Q: What does HSE06 (relaxed in HSE06) give for interstitial O in amorphous In-Ga oxide (In:Ga = 1:2) (remark: a learned potential made the glass; not checked against measurements, and a related check on crystals missed)?
A: The transition energy E(0/-2), standard deviation over sites is 0.19 eV, the transition energy E(0/-1), standard deviation over sites is 0.34 eV, the transition energy E(-1/-2), standard deviation over sites is 0.24 eV, the RMS deviation of E(0/-2) − EV from its site average is 0.21 eV, the RMS deviation of E(0/-1) − EV from its site average is 0.35 eV and the RMS deviation of E(-1/-2) − EV from its site average is 0.28 eV.

Task: estimate the HISS result for a substitutional nitrogen impurity (N_O) in amorphous In-Ga-Zn-O of composition In:Ga:Zn = 10:1:1 (remark: a learned potential made the glass; not checked against measurements, and a related check on crystals missed).
Answer: transition energy E(+1/-1), standard deviation over sites 0.30 eV and RMS deviation of E(+1/-1) − EV from its site average 0.31 eV

Task: estimate the HISS result for a V_O+2H complex in a-InGaZnO (In:Ga:Zn = 5:1:6) (remark: a learned potential made the glass; not checked against measurements; some of its traps are shallow in r2SCAN, and may ionise in a larger cell).
Answer: transition energy E(+2/0), standard deviation over sites 0.27 eV and standard deviation of the (+2/0) charge transition level over sites, after any downhill hop in each charge state 0.31 eV

Q: What does DD-PBE0 give for a substitutional fluorine impurity (F_O) in amorphous In-Ga-Zn-O of composition In:Ga:Zn = 1:3:2 (remark: a learned potential made the glass; not checked against measurements; some of its traps are shallow in r2SCAN, and may ionise in a larger cell)?
A: The transition energy E(+1/-1), standard deviation over sites is 0.17 eV.

Q: What does hybrid DFT (HSE06) give for a V_O+2H complex in a-InGaZnO (In:Ga:Zn = 1:3:6) (remark: a learned potential made the glass; not checked against measurements; the RPA puts such levels lower in energy)?
A: The transition energy E(+2/0), standard deviation over sites is 0.17 eV and the standard deviation of the (+2/0) charge transition level over sites, after any downhill hop in each charge state is 0.14 eV.

Task: estimate the HISS result for V_O in amorphous In-Ga-Zn-O (In:Ga:Zn = 2:1:1 at. ratio) (remark: a learned potential made the glass; not checked against measurements; some of its traps are shallow in r2SCAN, and may ionise in a larger cell).
Answer: transition energy E(+2/0), standard deviation over sites 0.38 eV, standard deviation of the (+2/0) charge transition level over sites, after any downhill hop in each charge state 0.36 eV and standard deviation over sites of the +2/0 transition level, both charges at one site 0.35 eV

Task: estimate the HSE06 (relaxed in HSE06) result for one H substituting for O in amorphous In-Ga-Zn oxide (In:Ga:Zn = 2:3:1) (remark: a learned potential made the glass; not checked against measurements; the RPA puts such levels lower in energy; some of its traps are shallow in r2SCAN, and may ionise in a larger cell).
Answer: transition energy E(+1/-1), standard deviation over sites 0.28 eV and standard deviation of the (+1/-1) charge transition level over sites, after any downhill hop in each charge state 0.25 eV

Q: What does DD-PBE0 give for V_O in a-Ga-Zn-O (Ga:Zn = 2:1) (remark: a learned potential made the glass; not checked against measurements)?
A: The transition energy E(+2/0), standard deviation over sites is 0.31 eV, the standard deviation of the (+2/0) charge transition level over sites, after any downhill hop in each charge state is 0.36 eV and the standard deviation over sites of the +2/0 transition level, both charges at one site is 0.30 eV.